Computed values

| formula | symmetry | case | theory | quadrupolar coupling constant χ of oxygen-17 [MHz] | Voronoi spin population of the atom [electrons] |
|---|---|---|---|---|---|
| α-Al2O3 | R-3c | C on Al's site next to Zn on Al's site, charge -1, spin 1/2, about C1 symmetry, nucleus: O with 1 C at 1.39 Å and 3 Al at 1.95 to 2.22 Å, 1.39 Å from the atom with the most spin | r2SCAN on HSE06 geometries | -9.26 | 0.068 |